DFT results

BaMgSiSe4 [P21/m] by r2SCAN+rVV10 -> hole mass (along b) 0.36 m_e, hole mass (at 7° from the normal to the bc plane) 3.7 m_e, hole mass (at 7° from c) 5.7 m_e
Co2 Mg1 Na3 O6 [C2] by r2SCAN+U -> hole mass (along b) 3.4 m_e, hole mass (along a) 3.4 m_e, hole mass (normal to the ab plane) 29 m_e
I1 La1 O2 Sr1 [Cmcm] by r2SCAN+rVV10 -> hole mass (along c) 1.6 m_e, hole mass (along a) 1.7 m_e, hole mass (along b) 26 m_e
Ag2 F4 Sr1 [C2/m] by DFT (r2SCAN) -> hole mass (along b) 8.7 m_e, hole mass (along a) 35 m_e
Na2Ni2NpS4 [C2/m] by DFT (r2SCAN) -> hole mass (at 6° from a) 1.8 m_e, hole mass (along b) 2.2 m_e, hole mass (at 6° from the normal to the ab plane) 11 m_e
Ba1 Np1 S6 U1 [P-31c] by r2SCAN+rVV10 -> hole mass (in the ab plane) 16 m_e
Bi3ScO6 [P21/c] by DFT (r2SCAN) -> hole mass (along b) 1.1 m_e, hole mass (at 12° from a) 1.1 m_e, hole mass (at 12° from the normal to the ab plane) 2.1 m_e
LaFeO2(O2) [P-1] by r2SCAN+U -> hole mass (at 17° from [1−11]) 1.5 m_e, hole mass (at 18° from [1−10]) 3.3 m_e, hole mass (at 13° from [110]) 9.5 m_e
TiVO4 [C2] by r2SCAN+U -> hole mass (at 2° from c) 1.5 m_e, hole mass (along b) 2.1 m_e, hole mass (at 2° from the normal to the bc plane) 4.7 m_e
BaBiGaO4 [P21/m] by DFT (r2SCAN) -> hole mass (at 2° from [10−1]) 7.0 m_e, hole mass (along b) 9.6 m_e, hole mass (at 12° from [101]) 24 m_e
C15H14O4 [P-1] by r2SCAN+rVV10 -> hole mass (at 18° from [1−10]) 18 m_e
MgHg(SeO4)2 [C2/m] by DFT (r2SCAN) -> hole mass (along c) 2.5 m_e, hole mass (along b) 2.6 m_e, hole mass (normal to the bc plane) 6.0 m_e